We ran HISS+SOC on the (10-10) LaScNiP2 surface [P63mc, #186] (3.5-Å-thick slab) and found that its calculated minimum direct band gap is 0.421 eV.

When a neutral zirconium-on-aluminum antisite in ZrRuAl [P31m, #157] (pure-element reservoirs, 27-atom supercell) is calculated with HSE06 (remark: doubtful: it includes the strain energy of another functional's geometry), the formation energy is 1.00 eV.

We ran HSE06 on the (110) Mg5HfAg4 surface [P4/mmm, #123] (8.9-Å-thick slab) (remark: doubtful: it includes the strain energy of another functional's geometry) and found that its surface energy is 1.02 J/m².

When a 2D sheet of NbVS5 [P21/m, #11] (1 ML) is calculated with LDA, the mean density of states in a window of roughly ±0.2 eV centred on EF is 0.386 states/eV per atom.

We ran MACE-MPA-0 (machine-learned potential) on the neutral gadolinium vacancy in GdAlO3 [Imma, #74] (pure-element reservoirs, 40-atom supercell) and found that its formation energy is 11.09 eV.

When lanthanum at the barium position in Ba2OsInO6 [Fm-3m, #225] (sublattice concentration 1/8) is calculated with r²SCAN (remark: not the ground state), the lattice constant a is 8.219 Å, the mean dopant–neighbour distance over the 12 closest atoms is 2.800 Å and the relative change in mean atomic volume is -0.641 %.

When BaVNiAsP [C2221] is calculated with r²SCAN, the ρ is 5.749 g/cm^3, the average nearest-neighbor distance is 2.540 Å, the lattice constant a is 5.615 Å, the unit cell dimension b is 12.96 Å, the unit-cell edge length c is 5.604 Å and the average distance between P and its 4 nearest neighbours is 2.307 Å.

We ran EAM (force field) on Ta5Cu [P-1] (remark: doubtful: it relaxed to a cell whose proportions differ from the given one's by over 8%) and found that its cell volume per atom is 17.0 Å³/atom.

We ran HSE06 on the neutral sulfur vacancy (site 4 of 6) in Cd7S6Se [R3m, #160] (supercell of 42 atoms) and found that its calculated largest gap near EF is 1.841 eV and its calculated energy gap between occupied and unoccupied states is 1.841 eV.

When the (11-20) surface of TaMo3C2N2 [P-6m2] (4.3 Å film) is calculated with r²SCAN, the surface energy is 3.14 J/m².

When the (001) Sr3ZnIn surface [Cmcm, #63] (8.5-Å-thick slab) is calculated with rev-vdW-DF2, the vacuum work function is 3.05 eV.

When a (0001)-oriented film of Ti3W4 (thickness ≈ 13 Å, indexed as {111} in the underlying cubic cell, Ta substituted for the outermost W) is calculated with MS-PBEl, the mean density of states in a window of roughly ±0.2 eV centred on EF is 1.331 states/eV per atom.

We ran r²SCAN on gallium at the aluminum position (site 2 of 3) in Ti4TaAl5 [P4/mmm, #123] (sublattice concentration 1/20) and found that its lattice constant a is 2.813 Å, its unit-cell edge length c is 20.38 Å, its mean dopant–neighbour distance over the 12 closest atoms is 2.846 Å and its relative change in mean atomic volume is -0.122 %.

We ran mBEEF on Ti substituting for Sc in Sc2V2O7 [C2/m] (1 in 6) (remark: doubtful: it includes the strain energy of another functional's geometry) and found that its energy of substitution is 1.71 eV.

When the (11-20) KNaPH surface [P3m1, #156] (7.4-Å-thick slab) is calculated with HSE06, the slab thickness between the outermost nuclei is 6.319 Å and the minimum interatomic distance is 1.434 Å.

We ran EAM (force field) on the (101) Ag3Cu7 surface [P4/mmm, #123] (8.4-Å-thick slab) and found that its surface energy is 1.42 J/m².